Simulation summary

crystal; space group; system; method; remark; result; experimental value
GeSi7; R-3m; As substituting for Ge, under +0.8% of biaxial strain in the (0001) plane ({111} on the underlying cubic axes), 25% As; r2SCAN+D3(BJ); -; mean density of states in a window of roughly ±0.4 eV centred on EF 0.412 states/eV per atom; -
Bi2SeO6; Ccce; -; DFT (LDA); -; theoretical direct band gap 2.055 eV; -
DyS (dysprosium sulfide); Fm-3m, cubic; (110) facet, 3.9 Å slab; PET-OMat-S (machine-learned potential); not the ground state; surface energy γ 0.96 J m⁻²; -
Rh-Al compound Rh3Al4; R-3m, rhombohedral; (0001) facet, 13.4 Å slab; SCAN+rVV10; -; WF 4.61 eV; -
YRhAu2; I-4m2; (100) surface, 12.5 Å film; DFT (LDA); doubtful: it includes the strain energy of another functional's geometry; surface energy γ 1.67 J m⁻²; -
In3GaAl2P6 (indium gallium aluminum phosphide); Cm, monoclinic; -; evGW0@r2SCAN; -; theoretical Eg 2.32 eV; -
AsPRh; P21/c, monoclinic; -; LAK; -; me* 1.88 m₀; -
Ba2AuN (barium gold nitride); R-3m, rhombohedral; (11-20) facet, 14.0 Å slab; hybrid DFT (HSE06); -; surface energy γ 0.41 J m⁻²; -
Zr-Ti-Rh compound Zr2TiRh3; Immm, orthorhombic; (001) facet, 14.6 Å slab; DFT (PBEsol); -; WF 3.89 eV; -
Mo2C (molybdenum carbide); I4/mcm, tetragonal; -; PBEsol+DMFT; -; "largest persistent d-electron local moment in the paramagnet 0.000 Bohr magnetons; maximum instantaneous local moment of a d shell 1.717 Bohr magnetons; QP mass enhancement 1.088"; -
ZnTe (zinc telluride); P42/mnm, tetragonal; (100) facet, 14.8 Å slab; hybrid DFT (HSE06); -; surface energy γ 0.16 J m⁻²; ZnTe (F-43m): surface energy 0.56 J/m² ((110) face, fracture energy, fracture experiments)
Ba-Rh-Zn compound BaRh3Zn2; P6/mmm, hexagonal; -; DFT (PBEsol); -; theoretical Eg 0.00 eV; -